{"compound": "Zn2CaSrF8", "space_group": "I-4, #82", "method": "r2SCAN", "elastic tensor component C11 [GPa]": 115, "elastic tensor component C12 [GPa]": 62.1, "elastic tensor component C13 [GPa]": 47.6, "elastic tensor component C33 [GPa]": 106, "elastic tensor component C44 [GPa]": 22.8, "elastic tensor component C66 [GPa]": 15.7}
{"compound": "C6H4CuN2O10", "space_group": "C2/c", "method": "r²SCAN+U+rVV10", "average QTAIM atomic volume of Cu [Å³]": 9.1, "average QTAIM atomic volume of C [Å³]": 7.1, "average QTAIM atomic volume of O [Å³]": 14.8, "average QTAIM atomic volume of N [Å³]": 6.7, "average QTAIM atomic volume of H [Å³]": 1.8}